crystal	space group	system	theory	result
trigonal Cu5MgS3Te3	No. 156	-	HSE06 hybrid DFT	electronic DOS in a window of about ±0.4 eV centered on the Fermi energy 0.508 states/eV per atom
trigonal MoNbTe4	No. 164	+1% biaxial strain in the (0001) plane	r2SCAN+rVV10	electronic DOS in a window of about ±0.4 eV centered on the Fermi energy 0.429 states/eV per atom; strain energy per atom 2.087 meV per atom; avg. in-plane stress (+ = tension) 1.342 GPa